DFT results

Formula, Symmetry, Theory, Average volume per atom [Å³/atom]
ordered In0.5Ga0.5Se, P3m1, HSE06+D3, 27